DFT results

The etch step (*Ge)GeCl3 → *GeCl + GeCl2(g) (GeCl2 leaving; once the site has reacted with 2 HCl) on Ge(100)-(2×1) passivated with one Cl per dimer atom (two per dimer) (1.28 nm² cell) was studied in r2SCAN+rVV10 (remark: includes the strain of a crowded layer), where its ZPE(TS) − ZPE(IS) equals -0.03 eV and its ΔE<sub>ZPE</sub> for the reaction to the separated products equals -0.05 eV.